Calculated properties

| Formula | Symmetry | System | Theory | Remark | Result |
|---|---|---|---|---|---|
| monoclinic HfO2 | P21/c | Ir on Hf's site, charge -2, spin 1/2, about C1 symmetry, nucleus: O with 2 Hf at 1.94 to 1.95 Å, 2.96 Å from the atom with the most spin | DD-PBE0 on HSE06 geometries | this charge is never the stable one | ¹⁷O isotropic hyperfine coupling constant -3.23 MHz; anisotropic ¹⁷O hyperfine coupling constant b (A∥ = a + 2b) -1.55 MHz; oxygen-17 quadrupole coupling constant (QCC) 1.19 MHz; Voronoi spin population of the atom 0.010 electrons |
| wurtzite ZnO | P63mc | Ag on Zn's site next to a vacancy of Zn, net spin 2 μB at charge +1 and 1 μB at charge 0 | hybrid DFT (HSE06) | the spin is unsure; such energies were too low in their lab check | vertical emission energy for radiative electron capture at charge state +1 1.54 eV; vertical optical ionization energy, hole to the valence band, initial charge state +1 1.00 eV |
| reaction MoCp(CO)2(NO)* → MoCp(CO)2* + NO* on Mo(110) precovered with 6.8 O per nm² | - | surface cell area 1.75 nm² | RPBE//rev-vdW-DF2 | an adsorbed state may be short-lived; only an estimate, as no saddle converged | activation energy from the adsorbed reactant 1.16 eV |
| In$_{2}$O$_{3}$ in the amorphous phase | - | In atom (bonded to 6 O at 2.10 to 2.30 Å), defect-free quenched configuration #5 | LAK on r2SCAN geometries | such values missed their lab check, which had only other elements; a learned potential made the glass | indium-115 quadrupolar coupling C_Q 241 MHz |
| α-Al2O3 | R-3c | Co on Al's site, net spin 0 μB at charge 0 and 1 μB at charge -1, in a metastable form at charge -1 | HISS | a lower electronic state was found; such values missed their lab check | energy released on relaxing charge state 0 from the equilibrium geometry of charge state -1 to its own 1.58 eV; dimensionless Huang–Rhys coupling constant S for the defect relaxing in charge state 0 from its charge -1 geometry 20; accepting-mode phonon energy ħΩ for charge state 0, along the 0/-1 configuration coordinate 71 meV; energy released on relaxing charge state -1 from the equilibrium geometry of charge state 0 to its own 1.63 eV; dimensionless Huang–Rhys coupling constant S for the defect relaxing in charge state -1 from its charge 0 geometry 22; accepting-mode phonon energy ħΩ for charge state -1, along the 0/-1 configuration coordinate 67 meV |
| Al$_{7}$BN$_{8}$ | Cm | interstitial Ni (Ni$_{\mathrm{i}}$), ordered alloy | DD-RSH-CAM | a lower state may be missing; the carriers may be the host's own; a charge may not be stable; this method missed its lab check | lowest stable defect charge state -2 e |
| bare Ir(111) slab | - | C atom (in C2H5; bonded to 3 H and C; one of 2 alike) of reacted GaEt3 (split into C2H5Ga (on Ir) and 2 × C2H5 (on Ir)), surface coverage 0.98 nm⁻² | RPBE ΔSCF on r2SCAN+rVV10 geometries | its lab check passed, but had no case like this; other products may be lower | BE(C 1s) relative to the Fermi edge with single-line experimental calibration 283.73 eV |
| gas-phase ion-pair formation e⁻ + AsCl2(OiPr) → AsCl2⁻ + OiPr⁺ (rearranged) + e⁻ | - | - | CCSD(T)//ωB97X-D3(BJ) | not checked against measurements; a ground state's spin is unsure | thermochemical onset at 0 K 7.26 eV |
| α-cristobalite SiO$_{2}$(101) with 4.9 Q³ silanols/nm² | - | surface O atom (bonded to Si, and to Ga of the adsorbate; 0.4 Å below the adsorbate-free surface's top heavy atom) beside the adsorbed product of the step O-GaMe2* + NH3 → O-GaMe(NH2)* + CH4 (earlier: GaMe3 binds at O-H and loses Me as CH4), surface coverage 0.61 nm⁻² | r2SCAN ΔSCF on r2SCAN+rVV10 geometries | its lab check passed, but had no case like this; the product may have lower forms | binding energy E$_{b}$ of the oxygen 1s level with respect to the vacuum level of the surface without adsorbates (calibrated to one measured line) 536.91 eV; O 1s CLS relative to the substrate component -1.06 eV; O 1s CLS in the initial-state approximation, relative to the substrate peak -0.60 eV; final-state contribution to the O 1s core-level shift relative to the substrate peak -0.46 eV |
| a-GaZnO (Ga:Zn = 1:2) | - | Zn atom (neighbours O at 1.79, 1.84 and 1.98 Å; nearest metal Zn at 2.79 Å; 2.36 Å from the defect) at an O vacancy (charge +2; the missing O was bonded to 4 Zn; nearest metals Zn at 2.4 Å, Zn at 2.5 Å, Zn at 2.7 Å, Zn at 2.8 Å and Zn at 3.2 Å) | HSE06 ΔSCF on r2SCAN geometries | not checked against measurements; a learned potential made the glass; without the cell's charged background, about 0.2 eV higher per unit of positive charge | ΔBE(Zn 2p) relative to the Zn mean in the defect-free film 0.95 eV |
| thermal ALD of Pt on Pt(111) using Pt(CH$_{2}$CHCH$_{2}$)$_{2}$ and N$_{2}$O | - | doses: 10 Pa for 2 s then 100 Pa for 10 s, with 5 s purges | a mean-field microkinetic model on r2SCAN+rVV10//rev-vdW-DF2 (worse than guessing on published processes) | this model missed its lab check; the precursor already loosens a ligand as it lands; the model has no sink for the precursor's carbon, so any that stays limits growth; self-limited growth, with solid C favoured; growth that counts as self-limited may still rise with the dose | net GPC (Pt, 300 °C) 15 atoms/nm²; net GPC (Pt, 400 °C) 8.4 atoms/nm² |
| amorphous In-Ga oxide (In:Ga = 2:1) | - | O atom (neighbours Ga at 1.82 Å (which has 4 O), In at 2.17 Å (6 O), Ga at 2.23 Å (6 O), In at 2.28 Å (6 O)), defect-free, quenched sample 5, rearranged to a lower form, 1 eV broadening, energy scale calibrated to ZnO's measured peak | LAK with a full core hole on r2SCAN geometries | such values missed their lab check; a learned potential made the glass | O K-edge absorption onset at a cross section of 0.25 Mb 532.36 eV; O K-edge XAS intensity-weighted average energy (IWAE, 528–548 eV) 538.26 eV; location of the 1st of 3 maxima in the O K-edge absorption cross-section 535.0 eV; energy of the 2nd of 3 peaks in the O K-edge XANES 537.2 eV; E$_{peak}$ (O K-edge absorption, peak 3 of 3) 540.2 eV |
| V_O defect in the vicinity of the interface between HfO$_{2}$/SiO$_{2}$ and Si$_{0.5}$Ge$_{0.5}$(001) coherently strained to Si | - | 0.3 Å into the Si0.5Ge0.5 from interface 1, the upper (001) face of Si0.5Ge0.5 against SiO2, total charge 0, reaction: Si-Si + H2O → Si-OH + H-Si | HSE06 + transition-state theory with a kT/h prefactor | one path at one site in one model; the molecule starts bonded to another atom; not checked against measurements | log10 k$_{f}$ (k$_{f}$ in s⁻¹, ZPE-corrected) at 125 °C -26.7; log10 k$_{f}$ (k$_{f}$ in s⁻¹, ZPE-corrected) at 400 °C -10.3 |
| non-crystalline In–Ga–Zn oxide with [In]:[Ga]:[Zn] = 2:1:2 | - | Zn atom (bonded to 4 O; 2.63 Å from the defect) at interstitial H (charge -1; as a hydroxyl; nearest metals Zn at 2.4 Å, In at 2.5 Å, Zn at 2.6 Å, Zn at 3.0 Å and In at 3.0 Å) | HSE06 on r2SCAN geometries | such values missed their lab check; a learned potential made the glass; it may ionize in a larger cell; metals trap two of the electrons, and in HSE06 such forms are almost never as stable as charge +1; includes a lasting rearrangement of the glass | ⁶⁷Zn quadrupolar coupling constant C_Q 21.5 MHz |
| Ga$_{2}$S$_{2}$Se quintuple layer of α-In$_{2}$Se$_{3}$ type (Se-Ga-S-Ga-S from the top) | - | reversed form (fourfold metal above) on the polar form's lattice, polar form being the one with its fourfold metal below | HSE06 on r2SCAN+rVV10 geometries | not checked against measurements | vacuum-aligned VBM (top-side vacuum, at fractional distance 0.32 from Γ to M) -5.813 eV; CBM at M vs. vacuum (top surface) -2.942 eV |
| monoclinic ZrO$_{2}$(-111) hydroxylated to 4.5 bridged OH groups/nm² | - | I atom (bonded to Hf; one of 2 alike) of intact adsorbed HfI4, surface coverage 0.75 nm⁻² | HSE06 ΔSCF on r2SCAN+rVV10 geometries | its lab check passed, but had no case like this; a bond of the surface opens | binding energy E$_{b}$ of the iodine 3d5/2 level with respect to the vacuum level of the surface without adsorbates (calibrated to one measured line) 623.37 eV |
| beta-Ga$_{2}$O$_{3}$ | - | Ni atom occupying a Ga lattice site (NiGa), 1×10²⁰ defects per cm³ on octahedral gallium sites, each of charge +1, ignoring scattering by free electrons and holes | r2SCAN + T-matrix and Boltzmann transport | this method missed its lab check on dopants that give free carriers; the change in the bonds probably reaches beyond the atoms calculated; the longest shear waves are probably too slow | average inverse relaxation time for phonon-defect scattering at 1 THz (mass term only) 0.0020 ns⁻¹ |
| amorphous In-Zn oxide (In:Zn = 1:2) | - | Zn atom (bonded to 4 O at 1.95 to 2.02 Å) (the higher in coupling of 2 such), defect-free, quenched sample 7 | r2SCAN with semicore states | such values missed their lab check; a learned potential made the glass | ⁶⁷Zn quadrupolar coupling constant C_Q 10.0 MHz |
| the reaction Rh(hfac)(CO)2* → Rh(CO)2* + hfac* on Rh(111) precovered with 15.9 Zn per nm² | - | 1.57 nm² cell, hfac: hexafluoroacetylacetonate | harmonic transition-state theory on optB88-vdW//rev-vdW-DF2 | the same calculation in rev-vdW-DF2 missed its lab check on clean surfaces' barriers; may be too fast, as any rise to the separated fragments isn't counted | log10 of the forward rate constant in s⁻¹ at 200 °C 9.4; log10 of the forward rate constant in s⁻¹ at 300 °C 10.2; log10 of the forward rate constant in s⁻¹ at 400 °C 10.7; log10 of the reactive sticking coefficient at 300 °C 0.0 |
| GeSe$_{2}$ glass | - | reaction Ge-Se + HF → Ge-F + H-Se of one molecule with one Ge-Se bond, for one 2.44 Å Ge–Se bond chosen for its low-energy transition state, attacked Ge coordinated by 2 Se, leaving Se by 2 Ge, Ge–Se–Ge angle 94° | PBE0-D3(BJ) on r2SCAN+rVV10 geometries | not checked against measurements; a learned potential made the glass | pre-reactive complex energy relative to the separated reactants (free molecule and empty glass) -0.36 eV |
| ordered ZnSe$_{0.25}$S$_{0.75}$ | P-43m | Ta atom occupying a Zn lattice site (TaZn), ordered alloy | r2SCAN with HSE06 band edges | - | zero-phonon line energy E$_{ZPL}$ for capture of an electron by the defect with charge +2 1.87 eV; relaxation energy E$_{rel}$ (electron capture, initial charge +2) 0.32 eV; mean phonon energy ħω for electron capture at q = +2 32 meV; HR factor S, lower limit (e⁻ capture, charge state +2) 9.8; classical ΔE$_{b}$ for nonradiative electron capture at charge +2 1.90 eV; free-to-bound emission linewidth at room temperature (electron capture in charge state +2) 0.32 eV |
| surface reaction AlCl3* → AlCl2* + Cl* on CoAl (110), Al/Co-terminated, carrying 6.6 Cl per nm² beforehand | - | 0.91 nm² cell | RPBE//rev-vdW-DF2 | the saddle has no imaginary mode on a rigid slab; the layer rearranges into a higher form than its reference, and a lower one may exist; any barrier to entering the layer is left out | E$_{a}$,app (from the gas-phase reactant) 1.26 eV |
| the fourth transition state in the aqueous cleavage of the Si-N bond of Si(NHSiH3)F2-NHSiH3 (a cluster model of silicon nitride) by HF | - | 3 further explicit waters, etchant at 1 mol/L, associative path; at this point: Si-N breaks | ωB97M-V/SMD//B3LYP-D4 | - | Wiberg bond index of the Si–N bond to the leaving group 0.09; intrinsic atomic orbital (IAO) charge on the Si center 1.95 e; intrinsic atomic orbital (IAO) charge of the departing nitrogen -1.01 e |
| 4H-SiC | P6$_{3}$mc | Fe atom occupying a Si lattice site (FeSi), at the h site of Si, total magnetic moment 3 μ_B for q = +1 and 4 μ_B for q = 0 | DFT (r2SCAN) | the spin is unsure; a lower electronic state was found; such energies were too low in their lab check | vertical emission energy for radiative electron capture at charge state +1 1.89 eV; vertical photoionization energy for electron emission from charge state 0 2.46 eV; classical (Franck-Condon) emission energy for radiative hole capture at charge 0 0.15 eV; vertical optical ionization energy, hole to the valence band, initial charge state +1 0.71 eV |